First-principles data

Crystal & Symmetry & System & Theory & Remark & Result \\
\hline
Al$_{2}$NiTa & - & (110) slab, film thickness ~8 Å, plane indexed on the ordered lattice, Ga replacing the outermost Al atoms & DFT (PBEsol) & - & density of states within about 0.2 eV of the Fermi level 0.544 states/eV per atom \\
SnAu(100) surface & #62 & thickness t = 4.3 Å & DFT (PBEsol) & - & density of states within about 0.2 eV of the Fermi level 0.537 states/eV per atom \\
AlLa$_{3}$Mg & - & (001) slab, approximately 11 Å in thickness, {110}-oriented with respect to the parent tetragonal axes & OFR2 & - & density of states within about 0.2 eV of the Fermi level 1.012 states/eV per atom \\
InAgCa$_{2}$ & - & (100) slab, thickness ≈ 10 Å, indexed as {110} in the underlying cubic cell & HSE06 hybrid DFT & doubtful & density of states within about 0.2 eV of the Fermi level 0.582 states/eV per atom \\
BaPd2Sb2 & - & (100) film, about 7 Å thick, with Ni for the outermost Pd & vdW-DF3-opt1 & - & density of states within about 0.2 eV of the Fermi level 0.855 states/eV per atom \\
NiSrGe$_{2}$(11-20) surface & #166 & thickness t = 4.0 Å & DFT-LDA & - & density of states within about 0.2 eV of the Fermi level 0.765 states/eV per atom \\
Co$_{3}$U$_{2}$Si(10-10) surface & #194 & thickness t = 4.4 Å & DFT (PBEsol) & doubtful & density of states within about 0.2 eV of the Fermi level 1.823 states/eV per atom; spin polarisation near the Fermi level 43.39 %; largest spin moment on one atom 1.680 μB \\
WO2 & Fm-3m & - & r²SCAN+rVV10 & - & density of states within about 0.2 eV of the Fermi level 1.513 states/eV per atom; mean Fermi velocity 1.943 10⁵ m/s \\
MgNiP & P4/nmm & - & r²SCAN+rVV10 & - & density of states within about 0.2 eV of the Fermi level 0.501 states/eV per atom \\
La$_{5}$NS$_{4}$(110) surface & #139 & thickness t = 5.7 Å & HISS & - & density of states within about 0.2 eV of the Fermi level 0.317 states/eV per atom \\
NiHf$_{4}$Ge$_{4}$(110) surface & #12 & thickness t = 13.8 Å & BEEF-vdW & - & density of states within about 0.2 eV of the Fermi level 0.617 states/eV per atom \\
Au2Zn3 & Fdd2 & - & SG4 & - & density of states within about 0.2 eV of the Fermi level 0.254 states/eV per atom \\
Ga$_{5}$MoSc$_{2}$(100) surface & #107 & thickness t = 6.1 Å & HSE06 hybrid DFT & - & density of states within about 0.2 eV of the Fermi level 0.431 states/eV per atom \\
La2AlSi & Pmc21 & (010) surface, 6.1 Å film & r2SCAN meta-GGA & - & density of states within about 0.2 eV of the Fermi level 1.125 states/eV per atom \\
Sn$_{2}$In$_{6}$Mg(11-20) surface & #164 & thickness t = 10.3 Å & HSE06 hybrid DFT & doubtful & density of states within about 0.2 eV of the Fermi level 0.311 states/eV per atom \\
ZnMoNbTi(110) surface & #99 & thickness t = 4.6 Å & DFT (PBEsol) & - & density of states within about 0.2 eV of the Fermi level 1.118 states/eV per atom \\